the gas-phase reaction InH3 + H2O → InH2(OH) + H2
functional: PBE0-D3(BJ)
magnitude of the imaginary vibrational frequency at the first-order saddle point: 1182 cm⁻¹
d$_{TS}$(O-H), breaking bond: 1.334 angstrom
d$_{TS}$(In-H), breaking bond: 2.054 angstrom
R(H-H) at the transition state, bond formation: 0.967 angstrom
forming In-O bond length in the transition state: 2.166 angstrom

InGaZnO$_{4}$ (amorphous, low density, 5.53 g/cm³), Zn atom (bonded to 4 O; 3.43 Å from the defect) at interstitial H (charge +1; as a hydroxyl; nearest metals Ga at 2.5 Å, In at 2.7 Å, In at 2.7 Å, In at 2.8 Å and Zn at 3.1 Å)
functional: HSE06 on r2SCAN geometries
remark: such values missed their lab check; a learned potential made the glass
nuclear quadrupole coupling constant C_Q of ⁶⁷Zn: 25.4 MHz

Rh(C$_{2}$H$_{5}$)(PF$_{3}$)$_{2}$(ads) on Rh(111)
functional: r2SCAN+rVV10//rev-vdW-DF2
remark: the same calculation in rev-vdW-DF2 missed its lab check; some starts fell apart, so it may be short-lived; the slab's lower magnetic state isn't used
ΔE$_{f}$ (vs. Rh(s), CH$_{4}$(g), HF(g), PH$_{3}$(g), H$_{2}$(g)): -4.70 eV

amorphous SiO2 with 4.1 OH per nm², reaction O-H* + HfCp(NMe2)3 → O-Hf(C5H5)(NMe2)2* + HNMe2 (HfCp(NMe2)3 = (cyclopentadienyl)tris(dimethylamido)hafnium) at a full inhibitor layer of methanesulfonic acid (bound by MeSO3H + OH* → CH3SO3* + H2O; 3.4 per nm²), 1.45 nm² cell
functional: rev-vdW-DF2//r2SCAN+rVV10
remark: not checked against measurements; a spectator ligand has slipped on or left its metal; one patch of a glass that a learned potential made; the slab has a lower form
energy of the adsorbed products relative to the separated reactants: 0.87 eV
overall energy change of reaction from isolated reactants to isolated products: 1.42 eV

O$_{2}$/H:4H-SiC(0001), with each top-layer Si bonded to a single H, coverage 1.02 per nm², reacted: split into 2 × OH (with H from the surface, on Si), 1 O-O bond opened
functional: RPBE-D3//r2SCAN+rVV10
remark: not checked against measurements; other products may be lower
reactive adsorption energy relative to the gas-phase molecule (negative = exothermic): -6.40 eV

HfO$_{2}$ in the polar orthorhombic Pca2_1 phase, (011)-oriented film under +1% epitaxial (biaxial) strain, coherent switching in which polar and spacer layers interchange
functional: r2SCAN+rVV10
volume per cation site at the transition state: 33.62 Å^3
theoretical E$_{gap}$ (at the transition state): 5.25 eV

Ag$_{2}$As$_{2}$Ba (I4/mmm), r2SCAN-relaxed structure
functional: LAK
Fermi velocity averaged over the Fermi surface: 4.36 ×10⁵ m/s

electron-impact cracking of MoCl$_{2}$(OH) gas to MoCl$_{2}$⁺ + OH + 2e⁻
functional: r2SCAN-D4//ωB97X-D3(BJ)
remark: not checked against measurements
0 K thermochemical limit for the reaction: 12.79 eV

gas-phase conversion of SiH$_{3}$N(CH$_{3}$)$_{2}$ to SiH$_{3}$SiCl$_{3}$ via silylation by SiHCl$_{3}$ with release of HN(CH$_{3}$)$_{2}$
functional: PBE0-D3(BJ)//ωB97X-D3(BJ)
remark: not checked against measurements
ΔH$_{rxn}$ at 298 K: 32.9 kJ/mol

Si(001)-2x1:H, reaction SiHCl3(g) + H* → SiHCl2* + HCl(g) (exchange with a surface group; the two bonds swap partners) at a surface Ge atom next to Ge, A = 2.36 nm² per surface cell
functional: transition-state theory on HSE06-D3(BJ)//r2SCAN+rVV10
remark: not checked against measurements
log10 k (s⁻¹) for barrier crossing from the adsorbed state, 800 °C: 4.6
log10 k (s⁻¹) for barrier crossing from the adsorbed state, 1000 °C: 5.9

gaseous BiF4⁺, singlet, cation of: bismuth tetrafluoride
functional: ωB97X-D3(BJ)
zero-point energy: 0.215 eV
ω$_{min}$ (harmonic): 127 cm⁻¹
harmonic wavenumber of the highest-frequency mode: 692 cm⁻¹

amorphous Ga-Zn oxide (Ga:Zn = 1:2), O atom (bonded to 2 Ga and 2 Zn at 1.87 to 2.21 Å), defect-free, quenched sample 2
functional: HSE06 on r2SCAN geometries
remark: such values missed their lab check; a learned potential made the glass
electric quadrupole coupling constant C_Q of the O-17 nucleus: 1.64 MHz